Calculations on MnSi₂ (space group I4/mcm) with PBEsol yield an electronic density of states near the Fermi level (within about 0.4 eV) of 0.664 states/eV per atom.

Calculations on In substituting for Cd in AuCdSn2 (space group P-3m1) (1 in 9) with PBE+D3(BJ) yield an electronic density of states near the Fermi level (within about 0.4 eV) of 0.355 states/eV per atom.

With r2SCAN, we obtain for a neutral Au antisite on the Cu site in L12 AuCu₃ (space group Pm3̄m) (32-atom cell) an electronic density of states near the Fermi level (within about 0.4 eV) of 0.279 states/eV per atom.

With PBEsol, we obtain for Cd substituting for Sb (5-fold site) in SrCu2Sb2 (space group Cmme) (1 in 12) (remark: doubtful) an electronic density of states near the Fermi level (within about 0.4 eV) of 0.251 states/eV per atom.